Simulation summary

* NiIrFeNb in #47: PBEsol+SOC DOS within ~0.2 eV of E_F 0.611 states/eV per atom, highest spin moment of any atom 1.714 Bohr magnetons, largest single-atom μ_orb (magnitude) 0.070 Bohr magnetons
* TiMo2Se6 in #162, cell parameters taken from Zr2TiSe6: rev-vdW-DF2 DOS within ~0.2 eV of E_F 0.820 states/eV per atom, highest spin moment of any atom 0.000 Bohr magnetons
* 1T-TiSe2 in P-3m1, +1.5% uniaxial strain along [1-100], other dimensions held: LDA DOS within ~0.2 eV of E_F 0.342 states/eV per atom, Fermi velocity averaged over the Fermi surface 3.428 10⁵ m/s
* A15 PtV3 in #223, (001)-plane biaxial strain: -1%: GGA-PBEsol DOS within ~0.2 eV of E_F 1.392 states/eV per atom, E(ε) − E(0) 4.195 meV per atom, average in-plane normal stress (+ tensile, − compressive) -5.011 GPa
* Hg3Ir4Si in #139: optB88-vdW DOS within ~0.2 eV of E_F 0.689 states/eV per atom
* Hf4InC2Bi in #187, cell parameters taken from Hf4InC2Sb: GGA-PBEsol DOS within ~0.2 eV of E_F 0.287 states/eV per atom
* GaNiPdAu in #47: HSE06 DOS within ~0.2 eV of E_F 0.210 states/eV per atom, Fermi velocity averaged over the Fermi surface 4.029 10⁵ m/s
* SiC in P-4m2, -1% biaxial strain in the (001) plane: LDA DOS within ~0.2 eV of E_F 0.242 states/eV per atom, E(ε) − E(0) 1.696 meV per atom, average in-plane normal stress (+ tensile, − compressive) -2.280 GPa
* PtIrSr2Si2 in #115, sheared by +5.4% between the [100] and [001] axes: rSCAN DOS within ~0.2 eV of E_F 0.301 states/eV per atom
* PtCo3Al in Imm2, on the lattice of PtCu3Al: r²SCAN DOS within ~0.2 eV of E_F 0.700 states/eV per atom, spin polarization ratio near the Fermi energy -57.83 %, polycrystalline shear modulus in the Voigt-Reuss-Hill approximation 58.77 GPa, Young's modulus E in the Hill approximation 157.5 GPa, highest spin moment of any atom 2.060 Bohr magnetons, Hill-averaged Poisson ratio 0.340
* AlReV2 in #131: MS1 DOS within ~0.2 eV of E_F 0.486 states/eV per atom
* ordered HfS1.5Te0.5 in #156: HSE06 DOS within ~0.2 eV of E_F 0.138 states/eV per atom